{"formula": "GaAlP2", "sg": "#156", "xc": "MS2", "remark": "doubtful: it includes the strain energy of another functional's geometry", "formation energy per atom [eV/atom]": -0.58}
{"formula": "BaHCl", "case": "(100) film, about 9 Å thick", "xc": "HSE06@PBE", "computed minimum direct band gap [eV]": 4.703}
{"formula": "TiPdSi2", "sg": "#11", "xc": "DFT-PBE", "remark": "doubtful: it includes the strain energy of another functional's geometry", "formation energy per atom [eV/atom]": -0.49}
{"formula": "TaNbC2", "sg": "P4/mmm", "case": "(110) surface, 8.9 Å film", "xc": "DFT (LDA)", "remark": "doubtful: it includes the strain energy of another functional's geometry", "surface formation energy [J/m²]": 2.02}